First-principles data

According to r2SCAN+rVV10, Im-3m Fe(110) on P63/mmc Mg(0001) has a work of separation of 2.68 J/m², a shortest distance across of 2.57 Å and a contact potential of 1.16 eV.

At the r2SCAN+rVV10 level, a film of I4/mmm Tb2O2Te (101) on P-42_1m BaSe3 (100) shows a work of separation of 0.454 J/m², a shortest distance across of 2.88 Å and an interface dipole of -1.35 eV.

At the r2SCAN+rVV10 level, a film of Fm-3m PaAs (100) on Fm-3m Ag (100) shows a work of separation of 1.63 J/m², a shortest distance across of 3.10 Å and a contact potential of -1.03 eV.

According to r2SCAN+rVV10, a film of P6_3mc ZnO (11-20) on I-4 Cu2ZnSnS4 (100), fit 2 has a work of separation of 0.737 J/m², a shortest distance across of 1.89 Å and an interface dipole of 0.400 eV.

According to r2SCAN+rVV10, a film of R-3m SnSb2Te4 (0001) on Pnma MoO3 (100) has a work of separation of 0.278 J/m², a shortest distance across of 3.20 Å and an interface dipole of -1.48 eV.

At the r2SCAN+rVV10 level, a film of Pm-3m HoHg (110) on I4/m Nb5Se4 (110) shows a work of separation of 1.71 J/m², a shortest distance across of 2.77 Å and a contact potential of 0.147 eV.

According to r2SCAN+rVV10, Fm-3m Cu(110) on I4/mcm Ta5Si3(110), fit 3 has a work of separation of 4.38 J/m², a shortest distance across of 2.25 Å and a contact potential of 0.260 eV.

According to r2SCAN+rVV10, a film of P6_3/mmc Sr (0001) on Pnnm CrB4 (100) has a work of separation of 2.90 J/m², a shortest distance across of 2.56 Å and a contact potential of -1.58 eV.

According to r2SCAN+rVV10, a film of Pbam PbZrO3 (011) on 6H SiC (10-10) has a work of separation of 2.46 J/m², a shortest distance across of 1.49 Å and an interface dipole of -0.901 eV.

According to r2SCAN+rVV10, a film of Pm-3m CoAl (100) on P-43m Cu3NbSe4 (100), fit 2 (remark: this method failed a lab check: work of separation) has a work of separation of 2.56 J/m².

According to r2SCAN+rVV10, R-3m Bi2Te2S(0001) on P-1 HfZrO4(001) [baddeleyite (001)] has a work of separation of 0.353 J/m², a shortest distance across of 3.00 Å and an interface dipole of -0.425 eV.

According to r2SCAN+rVV10, a film of Fm-3m PbS (110) on R-3m RbErS2 (10-14) has a work of separation of 0.491 J/m², a shortest distance across of 2.87 Å and an interface dipole of 0.524 eV.

According to r2SCAN+rVV10, a film of P6_3/mmc MoTe2 (0001) on P2_12_12_1 ZnO2H2 (010) has a work of separation of 0.380 J/m², a shortest distance across of 2.85 Å and an interface dipole of -0.647 eV.

According to r2SCAN+rVV10, a film of R3m MoS2 (0001) on P4_12_12 SiO2 (101) has a work of separation of 0.418 J/m², a shortest distance across of 1.61 Å and an interface dipole of -1.88 eV.

According to r2SCAN+rVV10, a film of P4/mmm NbIr (100) on P6_3/mmc MoTe2 (0001) (remark: this method failed a lab check: work of separation) has a work of separation of 1.59 J/m².

According to r2SCAN+rVV10, a film of Pnma CaZrO3 (010) on P4mm BaTiO3 (100) has a work of separation of 2.94 J/m², a shortest distance across of 1.91 Å and an interface dipole of -2.13 eV.